First-principles data

Q: What does r2SCAN on r2SCAN+rVV10 geometries give for an F atom (bonded to Ti of the surface) of reacted SiF4 (split into F3Si (on O and Ti) and F (on Ti)) on bare anatase-phase TiO<sub>2</sub> (101) substrate (coverage 0.86 per nm²) (remark: other products may be lower)?
A: The ground-state Bader charge of F is -0.61 e, the Q<sub>Bader</sub> of F (final state, incl. core-hole charge) is 0.04 e and the Bader electrons gained by the adsorbate upon core-hole creation (overestimates the charge transfer) is 0.33.

Task: estimate the r2SCAN on r2SCAN+rVV10 geometries result for an F atom (bonded to Si of the surface; F-surface Si 1.57 Å; one of 2 alike) of reacted ClF3 (split into Cl (on Si), 2 × F (on Si) and Cl2FSi (with Cl2Si from the slab, with no bond to the surface)) on Si(111) surface with each outermost Si atom capped by one Cl atom (coverage 0.87 per nm²) (remark: other products may be lower).
Answer: ground-state Bader charge of F -0.82 e, Q<sub>Bader</sub> of F (final state, incl. core-hole charge) -0.01 e, Bader electrons gained by the adsorbate upon core-hole creation (overestimates the charge transfer) 0.22 and initial-state ΔBE(F 1s) range across like atoms (max − min) 0.07 eV

Q: What does r2SCAN give for interstitial F in MoP in P-6m2 (most stable site, F next to 3 Mo and 6 P)?
A: The F Bader charge is -0.76 e and the QTAIM atomic basin volume of F is 7.5 Å3.

Task: estimate the r2SCAN on r2SCAN+rVV10 geometries result for a surface F atom (bonded to Hf; 0.5 Å below the adsorbate-free surface's top heavy atom) beside intact adsorbed W(CO)6 on fluorinated monoclinic HfO2(-111), with 18.3 F per nm² (coverage 0.76 per nm²) (remark: the surface is metastable, as it has a lower form; a bond of the surface opens).
Answer: ground-state Bader charge of F -0.68 e and Q<sub>Bader</sub> of F (final state, incl. core-hole charge) 0.04 e